rev-vdW-DF2 predicts that (CH3)3CNH2 on Ir(111) with 2.9 preadsorbed CH2CHCH2 per nm² (1.03 nm² cell) has a net QTAIM charge on the adsorbate of 0.20 e, a ΔΦ (after minus before adsorption) of -0.31 eV and a harmonic ν_max of the adsorbate of 3370 cm-1.